gaseous TaOF, name: fluorooxotantalum by ωB97M-V//ωB97X-D3(BJ) → Ta-centred 5d character of the orbital holding the additional electron in the structurally relaxed anion 75 %, Ta-centred 6s character of the orbital holding the additional electron in the structurally relaxed anion 14 %, contribution from outside the free atoms' occupied shells to the extra electron's orbital in the optimised anion 7 %, root-mean-square orbital radius r_rms of the excess electron (relaxed anion) 1.5 Å
gaseous Ta(NtBu)(OH)2, name: (tert-butylimido)dihydroxotantalum by ωB97M-V//ωB97X-D3(BJ) → Ta-centred 5d character of the orbital holding the additional electron in the structurally relaxed anion 52 %, Ta-centred 6s character of the orbital holding the additional electron in the structurally relaxed anion 43 %, root-mean-square orbital radius r_rms of the excess electron (relaxed anion) 2.0 Å
gaseous TaCl4(OMe), name: tetrachloro(methoxo)tantalum by ωB97M-V//ωB97X-D3(BJ) → Ta-centred 5d character of the orbital holding the additional electron in the structurally relaxed anion 68 %, Cl-centred 3p character of the orbital holding the additional electron in the structurally relaxed anion 24 %, contribution from outside the free atoms' occupied shells to the extra electron's orbital in the optimised anion 8 %, root-mean-square orbital radius r_rms of the excess electron (relaxed anion) 1.7 Å
gaseous Ta(SiH3)F4, name: tetrafluoro(silyl)tantalum by ωB97M-V//ωB97X-D3(BJ) → Ta-centred 5d character of the orbital holding the additional electron in the structurally relaxed anion 72 %, F-centred 2p character of the orbital holding the additional electron in the structurally relaxed anion 15 %, H-centred 1s character of the orbital holding the additional electron in the structurally relaxed anion 4 %, contribution from outside the free atoms' occupied shells to the extra electron's orbital in the optimised anion 9 %, root-mean-square orbital radius r_rms of the excess electron (relaxed anion) 1.5 Å